Calculated properties

Formula; Symmetry; Case; Functional; Remark; Result
clean (111) surface of rhodium; -; "C atom (in C2H5; bonded to 3 H and C) of reacted ZnEt2 (split into C2H5Zn (on Rh) and C2H5 (on Rh)), surface coverage 1.01 nm⁻²"; r2SCAN on r2SCAN+rVV10 geometries; other products may be lower; "ground-state Bader charge of C -0.03 e; final-state partial charge on C from Bader analysis, including the charge of the core hole -1.11 e; screening electrons gained by the adsorbate with the core hole (Bader count, which overstates charge transfer) 0.55"
hydrogenated a-SiC containing 42 atom % H (Si40C44H60 supercell); -; reaction Si-Si + NH3 → Si-NH2 + H-Si of one molecule with one Si-Si bond, one representative bond, r = 2.31 Å, attacked atom Si (neighbors H ×1, C ×2, Si ×1), leaving atom Si (neighbors C ×2, Si ×2, angles to the bond 103°/113°/114°); PBE0-D3(BJ) on r2SCAN+rVV10 geometries; "the same calculation in r2SCAN+rVV10 missed its lab check on reaction energies; the glass is a bond-switching model"; ΔrE relative to the infinitely separated molecule and glass, negative if exoergic 0.94 eV
gold; Fm-3m; Au-site Pd at the energy barrier top for 1/6[11-2] shear on (111); r²SCAN; not checked against measurements; "ΔE_seg (site adjacent to the fault plane, nearest position, negative = segregation favored) 0.074 eV; segregation energy at the lowest-energy site near the fault (negative = bound) 0.005 eV; change in fault energy per 1% of sites, estimated for a dilute random solid solution 3.0 mJ/m²"
Cu_1 on clean NiAl(110); -; -; RPBE; the same calculation in r2SCAN+rVV10 missed its lab check on barriers; ΔE_hop, easy direction 0.321 eV
zinc- and hafnium-codoped wurtzite GaN, with 16.7% and 16.7% of cation sites occupied, respectively; -; stress-free, Ga32Zn8Hf8N48 SQS supercell, one configuration; r2SCAN+rVV10; -; "mean Bader net atomic charge on gallium 1.65 e; mean Bader net atomic charge on zinc 1.11 e; mean Bader net atomic charge on hafnium 2.33 e; mean Bader net atomic charge on nitrogen -1.68 e"
aluminium diboride; P6/mmm; crystal structure from r2SCAN; LAK + Boltzmann transport with a constant mean free path; not checked against measurements; "transverse ordinary magnetoresistance Δρ/ρ0 (three-axis mean, B × mean free path = 100 T·nm) 0.20 %; transverse ordinary magnetoresistance Δρ/ρ0 (three-axis mean, B × mean free path = 1000 T·nm) 7.8 %; orbital Δρ/ρ (B ∥ I, three-axis average, Bℓ = 100 T nm) 0.050 %; orbital Δρ/ρ (B ∥ I, three-axis average, Bℓ = 1000 T nm) 2.5 %"
Mg2Cu; Fddd; r2SCAN-optimized geometry with lattice parameters a < b < c; HSE06; -; mean Fermi velocity vF 10.8 ×10⁵ m/s
gas-phase dissociative ionization e⁻ + SnH3Et → SnH2Et⁺ + H + 2 e⁻; -; -; CCSD(T)//ωB97X-D3(BJ); not checked against measurements; thermochemical reaction threshold ΔE(0 K) 10.25 eV